First-principles data

* interfacial diffusion of Th at the Ir(111)/TaN(0001) coincidence interface with Ta-terminated WC-type TaN, 16:13 coincidence cell, rotation angle 13.9°, TaN strained by 2.7% and 2.7%: r2SCAN meta-GGA (remark: this method missed its lab check; an idealized interface) E_m of the substitutional Th–Ir vacancy pair along [-101] 2.66 eV, E_m of the substitutional Th–Ir vacancy pair along [1-21] 2.66 eV
* Th diffusion along the coherent interface of Ir(111) with Ru(0001), CSL-type match of 1:1 surface cells, in-plane rotation 0°, Ru strain 0.5% and 0.5%: r2SCAN meta-GGA (remark: this method missed its lab check; an idealized interface) E_m of the substitutional Th–Ir vacancy pair along [-101] 2.64 eV, E_m of the substitutional Th–Ir vacancy pair along [1-21] 2.64 eV